DFT results

PBEsol predicts that hexagonal WRe3C2 (P6_3/mmc, #194) has a formation energy of -0.10 eV/atom.